Simulation summary

compound  symmetry  system  functional  remark  volume [Å³/atom]
HPbSeCl  C2/m  (001) in-plane biaxial strain of -1.5%  rVV10  -  25.3
Sc2CuO  R3m  (0001) in-plane biaxial strain of +1.5%  r²SCAN+rVV10  -  14.7
La4Pt3O8  I4/mmm  -  MACE-MPA-0 (machine-learned potential)  -  15.2
CrFe5Ir2N2  I4/mmm  -  DFT (r2SCAN)  doubtful: the cells may be in different spin or electronic states, so their differences needn't come from the stated change  11.4
Al2La2Se3S  Cm  -  BEEF-vdW  -  24.9
HfSc2Se4  Cmmm  -  PET-OMat-S (machine-learned potential)  -  22.6
zincblende SiGe  -  -  TPSSh  -  21.0
Na2BrCl  P4/mmm  3:3 superlattice  AM05  -  25.3
SrNiP  P-6m2  -  rMS-RPBEl  -  20.3
Bi2Sn2Te5  P-3m1  -  DFT (LDA)  -  32.0
GaNiV  I4mm  -  hybrid DFT (HSE06)  -  12.3
Al3In2P5  I-4m2  pressurized to 3 GPa  PET-MAD-S 1.6 (machine-learned potential)  -  21.7
GaInS2Se  Cm  (001) in-plane biaxial strain of +1.5%  hybrid DFT (HSE06)  -  26.1
SnZn2SiAs4  I-42m  pressurized to 0.5 GPa  r²SCAN+SOC  -  23.1
InAg3Ba2  Cm  -  SG4  -  27.7
SnPbSSe  P21/m  -  PET-OMAD-S (machine-learned potential)  -  26.0